crystal & space group & case & experimental value & theory & remark & result \\
\hline
V$_{2}$Ti$_{2}$S$_{5}$Se$_{3}$ & Pm & - & - & r2SCAN+D3(BJ) & - & total magnetic moment per atom 0.2 μB per atom \\
Ti$_{5}$Cd$_{2}$ & C2/m & - & - & LDA & doubtful: it includes the strain energy of another functional's geometry & formation energy 0.0 eV atom⁻¹ \\
ScHfMn$_{4}$ & P4/mmm & - & - & RPA@PBEsol & doubtful: it includes the strain energy of another functional's geometry & formation energy 0.1 eV atom⁻¹ \\
HgCl$_{2}$ & R-3m & - & HgCl2 (Pnma): band gap = 4.4 eV & HSE06 & - & calculated electronic band gap 3.2 eV \\
Cs$_{2}$La$_{2}$TeSe$_{3}$ & P3m1 & - & - & SevenNet-l3i5 (machine-learned potential) & - & mean atomic volume 39 Å³/atom \\
cyclododecasulfur (S) & - & under biaxial strain of -3% in the (001) plane & unstrained S (Fddd): band gap = 2.5 eV & HSE06+D3(BJ) & - & calculated electronic band gap 3.0 eV \\
NiB$_{2}$SiO$_{6}$ & R-3 & - & - & TPSS & - & maximum spin magnetic moment on a single atom 1.668 μB \\
TiS2 & - & sheet, +3% biaxial strain in its plane & - & LDA & - & total energy per atom referenced to zero strain 15.02 meV atom⁻¹; mean normal membrane stress (tension positive) 2.685 N/m \\
FeCu$_{2}$ & Fmmm & under biaxial strain of +0.75% in the (001) plane & - & MACE-MPA-0 (machine-learned potential) & not the ground state & total energy per atom referenced to zero strain 0.658 meV atom⁻¹; mean in-plane stress (negative in compression) 1.163 GPa \\
CaLaGaGe & Amm2 & with the lattice vectors of CaLaGaSi & - & vdW-DF3-opt1 & - & calculated electronic band gap 0.0 eV \\
YGaSnSi & P4/mmm & - & - & SG4 & - & electronic density of states near the Fermi level (within about 0.2 eV) 0.405 states/eV per atom \\
TiMoTaO6 & P-31c & +3% uniaxial strain along [11-20], other dimensions held & - & HSE06 & - & calculated electronic band gap 1.7 eV \\
ScSb$_{3}$Se$_{4}$Te$_{2}$ & - & sheet, uniaxial strain of +2% in the sheet plane, transverse to the shortest primitive vector & - & r²SCAN & - & m$_{h}$* (harmonic average over directions) 0.597 mₑ; total energy per atom referenced to zero strain 1.933 meV atom⁻¹; uniaxial stress as force per unit width (positive for tension) 1.095 N/m \\
HfTiV$_{2}$Se$_{2}$Te$_{6}$ & P1 & with the lattice vectors of HfTiZr$_{2}$Se$_{2}$Te$_{6}$ & - & HSE06+D3(BJ) & - & calculated electronic band gap 0.0 eV \\
Co4Al3Ge & Pmmm & - & - & PET-OMat-S (machine-learned potential) & - & formation energy -0.5 eV atom⁻¹ \\
LiTlO & Pmmn & - & - & RPA@r2SCAN & doubtful: it includes the strain energy of another functional's geometry & formation energy -1.3 eV atom⁻¹ \\